Simulation summary

formula	case	method	remark	reactant adsorption energy (negative if bound) [eV]	overall reaction energy, from separated reactants to separated products [eV]	energy of reaction from isolated reactants to isolated products, at the best site identified [eV]	E(adsorbed products) − E(separated reactants), before desorption [eV]
β-Si<sub>3</sub>N<sub>4</sub>(0001), surface coverage 6.0 NH<sub>2</sub> nm⁻² and 6.0 NH nm⁻²	reaction N-H* + MgCp2 → N-Mg(C5H5)* + CpH (first ligand exchange), A = 1.50 nm² per surface cell	HSE06-D3(BJ)//r2SCAN+rVV10	not checked against measurements	-0.85	0.05	-0.44	0.30